Computed values

Crystal	Functional	log10 kf(200 °C) in s⁻¹	log10 kf(300 °C) in s⁻¹	log10 kf(400 °C) in s⁻¹	300 °C reverse rate constant per site at unit coverages, log10(k/s⁻¹)	log10 of the probability of reaction per surface impingement from the gas at 300 °C
dissociation of adsorbed CH3CHCH2 into adsorbed CH3CHCH and H on Ir(100)	harmonic transition-state theory on RPBE//rev-vdW-DF2	10.2	10.7	11.1	7.8	-1.1